Computed values

formula & system & theory & remark & transition level above valence band of amorphous InGaZnO4 (+1/0) [eV] \\
\hline
substitutional Al on the Ga site plus added F near the a-SiO$_2$/a-InGaZnO$_4$ heterointerface (interface model 2) & 6.4 Å into the a-InGaZnO$_4$ from interface 1 & HSE06 & one site in one model; a metastable level; the glass itself may hold the carrier; the passivant doesn't stay bonded at the defect; includes a wider rearrangement of the stack; its depth differs with its charge; this method missed its lab check & 1.87 \\